Simulation summary

Calculations on an O atom (bonded to 2 In and 1 Ga; 2.93 Å from the defect) at an O vacancy (charge 0; the missing O was bonded to 3 In and 1 Ga; nearest metals Ga at 1.5 Å, In at 1.8 Å, In at 2.3 Å, In at 2.8 Å and In at 3.8 Å) in amorphous In-Ga-Zn oxide (In:Ga:Zn = 4:1:1) with r2SCAN meta-GGA (remark: not checked against measurements; a learned potential made the glass; with the core hole its sign may differ) yield an initial-state O 1s binding-energy shift (relative to its element's mean in the defect-free film) of -0.13 eV and an initial-state O 1s binding-energy shift (relative to the same atom without the defect) of -0.09 eV.
Calculations on a substitutional Ge impurity in C (space group Fd-3m) (minimum-energy configuration at every charge state) with HSE06 hybrid DFT yield an isotropic principal value of the elastic dipole (positive if it expands the crystal) (charge 0) of 31.8 eV.
Calculations on gaseous MnF3 (name: manganese trifluoride) with B2GP-PLYP-D3(BJ)//ωB97X-D3(BJ) (remark: not checked against measurements) yield an adiabatic ionization energy of 11.72 eV, a vertical electron affinity of 2.49 eV, an adiabatic electron affinity of 3.69 eV and an anion vertical detachment energy of 4.97 eV.
Calculations on an Os dopant on a Hf site in monoclinic HfO₂ (minimum-energy configuration at every charge state) with HSE06 hybrid DFT (remark: the supercell may bias an open shell's anisotropy; not checked against measurements) yield a change in formation energy at a hydrostatic volume change of -1.5% (charge +1, Fermi level at the valence band top) of -36 meV, a change in formation energy at a hydrostatic volume change of +1.5% (charge +1, Fermi level at the valence band top) of 22 meV, a change in formation energy at -2% biaxial strain in the (001) plane (charge +1, Fermi level at the valence band top) of -348 meV, a change in formation energy at +2% biaxial strain in the (001) plane (charge +1, Fermi level at the valence band top) of 228 meV, a change in formation energy at -1% strain under uniaxial stress along [100] (charge +1, Fermi level at the valence band top) of -42 meV and a change in formation energy at +1% strain under uniaxial stress along [100] (charge +1, Fermi level at the valence band top) of 42 meV.